DFT results

With r²SCAN+rVV10 with HSE06 band edges, we obtain for the I-42d AgAlTe<sub>2</sub>(101)/R-3m CuInO<sub>2</sub>(01-12) heterointerface a VBM of the film relative to the substrate of 0.724 eV and a CBM of the film relative to the substrate of 0.999 eV.
With r²SCAN+rVV10, we obtain for Cr(110) on MgO(001) (rock salt structure) (remark: this method failed a lab check: a work of adhesion's change between two substrates) a work of separation W<sub>sep</sub> of 0.900 J m-2, a W<sub>ad</sub> (capped at 2γ_metal) of 0.896 J m-2 and a contact angle (CA) of 136 °.
Calculations on a P2<sub>1</sub>/m Ta<sub>2</sub>Se<sub>3</sub>(10-1) contact on Pca2<sub>1</sub> HfO<sub>2</sub>(100), coincidence cell 2 with r²SCAN+rVV10 with HSE06 band edges (remark: this method failed a lab check: a barrier's change between two metals on one substrate) yield an electron barrier height of 2.19 eV and a hole barrier height of 3.85 eV.
Calculations on ErSi on Si(001) with r²SCAN yield an interfacial energy γ of 1.04 J m-2.
With r²SCAN, we obtain for the interface between Eu and GaAs(100) an interfacial energy γ of -2.81 J m-2.
With r²SCAN+rVV10, we obtain for R-3m KNdS<sub>2</sub>(0001)/R-3m CaCN<sub>2</sub>(01-12) a work of separation W<sub>sep</sub> of 0.212 J m-2, a shortest nearest-neighbor distance across the interface of 2.91 angstrom and an interface dipole barrier of -0.671 eV.
Calculations on AlGaN (18.75% Al)/In<sub>0.1875</sub>Al<sub>0.4375</sub>Ga<sub>0.375</sub>N, coherently strained to (0001)-oriented Al<sub>0.1875</sub>Ga<sub>0.8125</sub>N with HSE06 + spin-orbit coupling yield a CBM of the second layer relative to the first layer of -0.243 eV, a calculated bandgap of the first layer of 3.60 eV and a calculated bandgap of the second layer of 3.28 eV.
Calculations on WTeS on phosphorene with r²SCAN+rVV10 yield a binding energy per unit area of 18.3 meV/Å², a d<sub>int</sub> of 3.41 angstrom and an interfacial dipole step ΔV of -0.00138 eV.
Calculations on P2<sub>1</sub>/c Ba<sub>2</sub>Bi<sub>2</sub>O<sub>5</sub>(100)/Pnma GeSe(100) with r²SCAN+rVV10 yield a work of separation W<sub>sep</sub> of 0.584 J m-2, a shortest nearest-neighbor distance across the interface of 1.84 angstrom and an interface dipole barrier of -1.70 eV.
With r²SCAN+rVV10 with HSE06 band edges, we obtain for the P-3m1 HfSe<sub>2</sub>(0001)/P2<sub>1</sub>/c Ag<sub>2</sub>SiS<sub>3</sub>(10-1) heterointerface a VBM of the film relative to the substrate of 0.240 eV and a CBM of the film relative to the substrate of -1.27 eV.
Calculations on Pnma Nb<sub>2</sub>C(100)/R-3m Sb(01-15) with r²SCAN+rVV10 yield a work of separation W<sub>sep</sub> of 2.29 J m-2, a shortest nearest-neighbor distance across the interface of 2.22 angstrom and a work function of the film minus that of the substrate of -0.953 eV.
Calculations on β-AlGaO<sub>3</sub>/β-Al<sub>0.5</sub>In<sub>0.25</sub>Ga<sub>1.25</sub>O<sub>3</sub>, coherently strained to (010)-oriented β-Ga<sub>2</sub>O<sub>3</sub> with a dielectric-dependent hybrid + spin-orbit coupling (remark: this method failed a lab check: barrier for holes) yield a VBM of the first layer relative to the second layer of -0.0900 eV.
Calculations on the MgI<sub>2</sub>/BiClTe vdW heterojunction with r²SCAN+rVV10 with HSE06 band edges (remark: this method failed a lab check: barrier for holes) yield a VBM of the bottom layer relative to the top layer of 0.809 eV.
With r²SCAN+rVV10, we obtain for Fm-3m Pt(111)/P4/mbm YB<sub>4</sub>(001), coincidence cell 3 a work of separation W<sub>sep</sub> of 4.58 J m-2, a shortest nearest-neighbor distance across the interface of 2.08 angstrom and a work function of the film minus that of the substrate of 2.57 eV.
With r²SCAN+rVV10, we obtain for C2/c LiTa<sub>3</sub>O<sub>8</sub>(110)/Pca2<sub>1</sub> ZrO<sub>2</sub>(100), coincidence cell 2 a work of separation W<sub>sep</sub> of 1.54 J m-2, a shortest nearest-neighbor distance across the interface of 1.91 angstrom and an interface dipole barrier of 1.05 eV.
Calculations on La<sub>4</sub>Mg intermetallic (I4/mmm) with r²SCAN yield a net spin moment of 0.13 μB per atom.
With r²SCAN+rVV10, we obtain for Fm-3m Rb<sub>2</sub>Te(111)/I-42d CuInSe<sub>2</sub>(103), coincidence cell 2 a work of separation W<sub>sep</sub> of 0.450 J m-2, a shortest nearest-neighbor distance across the interface of 2.81 angstrom and an interface dipole barrier of -2.43 eV.
Calculations on delta-lanthanum metaborate with r²SCAN yield a net spin moment of 0.00 μB per atom.
With HSE06 with r²SCAN's spin-orbit shift, we obtain for the ZrSe<sub>3</sub>/In2Se3-tet vdW heterojunction a calculated bandgap of the bottom layer of 1.50 eV and a calculated bandgap of the top layer of 1.22 eV.
With r²SCAN+rVV10 with HSE06 band edges, we obtain for a Fm-3m Al(111) contact on I222 Ag<sub>2</sub>BaSnS<sub>4</sub>(001) (remark: this method failed a lab check: a barrier's change between two metals on one substrate) an electron barrier height of 0.764 eV and a hole barrier height of 0.557 eV.
Calculations on R-3m Sb(0001)/I4/mcm TiSb<sub>2</sub>(110) with r²SCAN+rVV10 yield a work of separation W<sub>sep</sub> of 1.01 J m-2, a shortest nearest-neighbor distance across the interface of 2.75 angstrom and a work function of the film minus that of the substrate of -0.524 eV.
With r²SCAN+rVV10, we obtain for P6<sub>3</sub>/mmc YCuO<sub>2</sub>(10-10)/C2/m Gd<sub>3</sub>BiO<sub>3</sub>(001) a work of separation W<sub>sep</sub> of 1.04 J m-2, a shortest nearest-neighbor distance across the interface of 2.22 angstrom and an interface dipole barrier of 0.934 eV.
Calculations on amorphous Al<sub>0.8</sub>P<sub>0.2</sub>O<sub>1.7</sub> on a GaN substrate with r²SCAN with hybrid band edges (remark: a learned potential made the glass; this method failed a lab check: barrier for electrons) yield a CBM of the insulator relative to the semiconductor of 3.42 eV.
Calculations on the Fm-3m K<sub>2</sub>SiF<sub>6</sub>(111)/R-3 MgPdF<sub>6</sub>(0001) heterointerface with r²SCAN+rVV10 with HSE06 band edges yield a VBM of the film relative to the substrate of -0.126 eV and a CBM of the film relative to the substrate of 5.84 eV.